Calculations on cubic KSrFeCmO6 (space group F-43m) with r2SCAN+U yield a real part of the dielectric function at 633 nm of -1.4 and an ε_2 at 633 nm of 7.3.

Calculations on hexagonal Sc3Ru3Ge2As (space group P-62m) with DFT (r2SCAN) yield a real part of the dielectric function at 633 nm of 11 and an ε_2 at 633 nm of 18.

With DFT (r2SCAN), we obtain for hexagonal TmHg3 (space group P63/mmc) a real part of the dielectric function at 633 nm of -17 and an ε_2 at 633 nm of 14.

With DFT (r2SCAN), we obtain for Ca5AgGa4 (space group P4/mmm) a real part of the dielectric function at 633 nm of -11 and an ε_2 at 633 nm of 9.4.

With DFT (r2SCAN), we obtain for cubic LuV2Al20 (space group Fd-3m) a real part of the dielectric function at 633 nm of -13 and an ε_2 at 633 nm of 31.

With DFT (r2SCAN), we obtain for monoclinic Sr2Pt2Si (space group C2/c) a real part of the dielectric function at 633 nm of 1.8 and an ε_2 at 633 nm of 15.

Calculations on tetragonal Sc4Rh5Cu (space group P4/mmm) with DFT (r2SCAN) yield a real part of the dielectric function at 633 nm of -4.1 and an ε_2 at 633 nm of 13.

Calculations on orthorhombic Ca3Pt4Ge4 (space group Immm) with DFT (r2SCAN) yield a real part of the dielectric function at 633 nm of -6.6 and an ε_2 at 633 nm of 11.

With DFT (r2SCAN), we obtain for La2Pt4Ga3Si (space group P-4m2) a real part of the dielectric function at 633 nm of -4.6 and an ε_2 at 633 nm of 13.

With DFT (r2SCAN), we obtain for monoclinic Ba2Ag6AuZn (space group C2/m) a real part of the dielectric function at 633 nm of -10 and an ε_2 at 633 nm of 11.

With DFT (r2SCAN), we obtain for B2 HoZn a real part of the dielectric function at 633 nm of 3.2 and an ε_2 at 633 nm of 19.

With r2SCAN+rVV10, we obtain for monoclinic Ta2IrTe6 (space group C2/m) a real part of the dielectric function at 633 nm of 4.8 and an ε_2 at 633 nm of 7.0.

Calculations on rhombohedral Ni4AlSi3 (space group R3) with DFT (r2SCAN) yield a real part of the dielectric function at 633 nm of 5.4 and an ε_2 at 633 nm of 26.

With r2SCAN+rVV10, we obtain for rhombohedral Sc2PTe2 (space group R-3m) a real part of the dielectric function at 633 nm of 1.5 and an ε_2 at 633 nm of 6.5.

With DFT (r2SCAN), we obtain for cubic Co2AuS4 (space group Fd-3m) a real part of the dielectric function at 633 nm of 8.5 and an ε_2 at 633 nm of 18.

With DFT (r2SCAN), we obtain for monoclinic CaAu8In2 (space group C2/m) a real part of the dielectric function at 633 nm of -21 and an ε_2 at 633 nm of 17.